We ran r2SCAN+rVV10 on HfCl4 adsorbed on a full inhibitor layer of benzenethiol (bound by PhSH → C6H5S* + ½ H2; 1.9 per nm²) on pristine Ru(0001) (A = 1.57 nm² per cell) and found that its smallest separation between an Hf atom of the molecule and an S atom of an inhibitor is 2.88 Å, its height of the precursor Hf atom above the topmost heavy atom of the undisturbed layer is 2.6 Å and its net Bader charge of the adsorbed molecule is -0.10 e.